We ran DFT-PBE on L12 TiPt₃ (+1% equibiaxial strain in (110), other strain components zero) (remark: doubtful: the k-mesh, or the interpolation on it, may be too coarse) and found that its density of electronic states g(E) within roughly 0.2 eV on either side of the Fermi level is 0.333 states/eV per atom.
We ran DFT-PBE on Bi₂RuFeO₆ (space group #146) (-2.4% (0001) biaxial strain) (remark: not the ground state) and found that its density of electronic states g(E) within roughly 0.2 eV on either side of the Fermi level is 0.655 states/eV per atom, its maximum site-projected spin moment is 3.433 Bohr magnetons and its average of the two in-plane principal stresses (tension taken as positive) is -5.180 GPa.
We ran revTPSS on Al₂Cu (space group #139) (under an applied pressure of 9 GPa) and found that its density of electronic states g(E) within roughly 0.2 eV on either side of the Fermi level is 0.362 states/eV per atom.
We ran rev-vdW-DF2 on GeBiSbTe₄ (space group #160) (remark: doubtful) and found that its density of electronic states g(E) within roughly 0.2 eV on either side of the Fermi level is 0.150 states/eV per atom.
We ran DFT-PBEsol on Ti₄CN₃ (space group #221) (under an applied pressure of 7.5 GPa) and found that its density of electronic states g(E) within roughly 0.2 eV on either side of the Fermi level is 0.352 states/eV per atom, its VRH shear modulus G is 227.7 GPa, its E_VRH is 553.9 GPa, its second-order elastic constant C11 is 717.1 GPa, its second-order elastic constant C12 is 129.2 GPa and its second-order elastic constant C44 is 191.8 GPa.
We ran DFT-PBEsol on Fe₂PtNi (space group #65) (-1.5% (010) biaxial strain) and found that its density of electronic states g(E) within roughly 0.2 eV on either side of the Fermi level is 0.647 states/eV per atom, its average band velocity magnitude at EF is 4.113 10⁵ m/s, its spin polarization P close to the Fermi level is -34.01 %, its maximum site-projected spin moment is 2.646 Bohr magnetons and its average of the two in-plane principal stresses (tension taken as positive) is -5.797 GPa.
When Cs2AuLuI6 (space group P4/mmm) is calculated with DFT-PBE (remark: doubtful: the k-mesh, or the interpolation on it, may be too coarse), the density of electronic states g(E) within roughly 0.2 eV on either side of the Fermi level is 0.068 states/eV per atom.
When GaInSb2 (space group P3m1) (+2% biaxial strain in the (0001) plane) is calculated with DFT (LDA), the density of electronic states g(E) within roughly 0.2 eV on either side of the Fermi level is 0.043 states/eV per atom and the average of the two in-plane principal stresses (tension taken as positive) is 1.983 GPa.